Q: What does r2SCAN ΔSCF on r2SCAN+rVV10 geometries give for a surface O atom (bonded to Si, and to Hf of the adsorbate; 0.2 Å above the adsorbate-free surface's top heavy atom) beside reacted Hf(NEt2)4 (turned into C16H41HfN4 (with H from the slab, on O)) on α-cristobalite SiO2(101) slab with single (Q3) silanols at a coverage of 4.9 nm⁻² (surface coverage 0.61 nm⁻²) (remark: its lab check passed, but had no case like this; other products may be lower)?
A: The O 1s core-level binding energy (CLBE, from the surface's pre-adsorption vacuum level, aligned to one measured peak) is 535.45 eV, the O 1s binding energy shift relative to the substrate peak is -2.52 eV, the initial-state term of ΔEB(O 1s) relative to the substrate line is -1.78 eV and the final-state (screening) contribution to the O 1s binding energy shift from the substrate line is -0.74 eV.

Q: What does PBEsol ΔSCF on r2SCAN+rVV10 geometries give for an N atom (in N2; bonded to N, and to Ti of the surface) of reacted N2O (split into N2 (on Ti) and O (on Si and Ti)) on clean C54-TiSi2(001) slab (surface coverage 0.64 nm⁻²) (remark: not checked against measurements; the thin slab distorts; the surface is metastable, as it has a lower form; other products may be lower)?
A: The core-level N 1s binding-energy shift (relative to N bonded to N and O in gaseous N2O, after adding the adsorbate-free surface's work function) is -8.57 eV.

Q: What does r2SCAN+rVV10 give for a 4-atom W cluster on bare Si(100), with buckled dimers (p(2×2)) (unreacted with the surface) (remark: this method missed its lab check; an atom lies within the surface; a much lower form may have been missed; rests on an intact structure that is metastable against reacting with the surface; the flat form isn't level)?
A: The energy of the heaped or upright form less the flat-lying form is 1.09 eV.

Task: estimate the r²SCAN result for S_Al at the (211) twin boundary in θ-CuAl2 (substitutional at the most compressed Al site, one solute per 0.74 nm²) (remark: not checked against measurements).
Answer: segregation energy from substitutional solution in the CuAl2 bulk (negative when the solute is bound) -0.02 eV

Task: estimate the HSE06 on r2SCAN geometries result for a Zn atom (bonded to 4 O at 1.91 to 2.02 Å) in amorphous InGaZnO4 (cooled at 3 K/ps) (defect-free, quenched sample 4) (remark: such values missed their lab check; a learned potential made the glass).
Answer: ⁶⁷Zn C_Q -18.7 MHz

Task: estimate the RPBE//r2SCAN+rVV10 result for S-covered NiAl(110) at a coverage of 1.1 S atoms/nm², starting from the clean surface (lateral cell area of 0.92 nm²) (remark: r2SCAN+rVV10 missed its lab check on level shifts).
Answer: φ 4.68 eV and ΔWF vs. unmodified surface 0.06 eV

Q: What does GGA-PBEsol give for F at the Σ11 (113)[1-10] symmetric tilt grain boundary of fcc Ir (solute concentration at the boundary of 1 atom/0.86 nm²) (remark: only its sign in r2SCAN was checked against measurements)?
A: The Rice-Wang ΔW_sep per solute, no solute migration to a better surface site after cleavage (< 0 embrittling) is -3.32 eV.

Q: What does scalar-relativistic PBE0 give for a pair of neutral F and Ta atoms in vacuum (lowest unrestricted SCF solution located) (remark: unlike r2SCAN's)?
A: The net number of unpaired electrons at 0.9 Å is 2, the net number of unpaired electrons at 1 Å is 2, the net number of unpaired electrons at 1.1 Å is 2, the net number of unpaired electrons at 1.2 Å is 2, the net number of unpaired electrons at 1.3 Å is 2 and the net number of unpaired electrons at 1.4 Å is 2.